Calculated properties

KLuSe2 (space group P-3m1), +2% biaxial strain in the (10-10) plane, other dimensions held; r²SCAN; E_strained − E_unstrained: 6.674 meV per atom; average in-plane stress (tensile positive): 1.807 GPa
CN (space group Pnnm, orthorhombic), ε_biax = -4.5% in the (010) plane; HSE; computed direct gap Eg,dir: 6.550 eV; E_strained − E_unstrained: 89.22 meV per atom; average in-plane stress (tensile positive): -55.24 GPa